{"compound": "ordered Ge2.5Si0.5N4", "space_group": "F-43m", "method": "PBEsol", "unit-cell parameter a [Å]": 8.151, "calculated density [g/cm^3]": 6.173, "average nearest-neighbor distance [Å]": 1.883}
{"compound": "ZnCdMgO3", "space_group": "P3m1", "method": "PBE0", "theoretical minimum direct band gap [eV]": 2.700}
{"compound": "SnTa2", "space_group": "P63/mmc", "method": "PBE", "V/N [Å³ per atom]": 19.2}
{"compound": "hexagonal Sb2Te", "system": "+0.5% biaxial strain in the (0001) plane", "method": "PBE+D3(BJ)", "strain energy per atom [meV atom⁻¹]": 0.337, "avg. in-plane stress (+ = tension) [GPa]": 0.387}